DFT results

- Zr2PtPd (P21/m): DFT (r2SCAN) average Pd-site bond length (9 nearest neighbors) 2.847 Å